Computed values

trigonal MoAl5 (P321)
functional: HSE06 hybrid DFT
heat of formation: -0.27 eV/atom

orthorhombic Mg2AlSbN4 (Pmn2_1)
functional: GLLB-SC
calculated bandgap: 3.65 eV

trigonal Ba3SrZn3F14 (P31m)
functional: SevenNet-l3i5 (machine-learned potential)
V/N: 15.7 Å^3/atom

tetragonal Ni4SnSb (P4mm)
functional: DFT-LDA
heat of formation: -0.22 eV/atom

tetragonal AmNTe (P4/nmm)
functional: LDA (VWN)
DOS within ~0.2 eV of EF: 0.943 states/eV per atom
spin polarization P close to the Fermi level: 35.28 %
maximum site-projected spin moment: 5.146 Bohr magnetons

CaMnZnF6 (P312)
functional: MACE-MPA-0 (machine-learned potential)
V/N: 14.3 Å^3/atom

monoclinic AuNiO2 (C2/c)
functional: DFT (PBEsol)
DOS within ~0.2 eV of EF: 0.437 states/eV per atom
spin polarization P close to the Fermi level: -12.13 %
maximum site-projected spin moment: 0.574 Bohr magnetons

trigonal Rb2CuNiCl6 (P-3m1), (0001) in-plane biaxial strain of +2%
functional: PBEsol+SOC
magnetization M: 0.30 μB per atom

tetragonal ReRh5Ni2 (I4/mmm), at 8 GPa
functional: DFT (PBEsol)
DOS within ~0.2 eV of EF: 1.191 states/eV per atom
spin polarization P close to the Fermi level: -5.59 %
maximum site-projected spin moment: 0.136 Bohr magnetons

güggenite (MgCu2O3)
functional: r2SCAN meta-GGA
heat of formation: -1.46 eV/atom

In4AlAs5 (Cm), -1.5% biaxial strain in the (100) plane
functional: MACE-MPA-0 (machine-learned potential)
V/N: 27.8 Å^3/atom

SnC (P-4m2)
functional: optB86b-vdW
remark: doubtful: it includes the strain energy of another functional's geometry
heat of formation: 1.12 eV/atom

monoclinic TiPtS3Se (Pm)
functional: r2SCAN+rVV10
bulk modulus B: 41 GPa

rhombohedral Sn3PtS7Te (R3m), uniaxial strain ε = +2% along [0001]
functional: MACE-MPA-0 (machine-learned potential)
V/N: 25.0 Å^3/atom

rhombohedral SrTiH4 (R-3m), at 6 GPa
functional: WC
V/N: 9.6 Å^3/atom

orthorhombic Hf11Ru (Immm)
functional: PET-OMAD-S (machine-learned potential)
remark: without LO-TO splitting
highest optical phonon frequency at Γ: 171 cm^-1